a-Ni-Ca-Si (15 at.% Ca and 15 at.% Si, balance Ni) was studied in r2SCAN (remark: a learned potential made the glass; the density missed its lab check), where its Young modulus equals 91.805 GPa, its mean coordination by solid-angle shells equals 11.617 and its mean bond length by solid-angle shells equals 2.638 Å.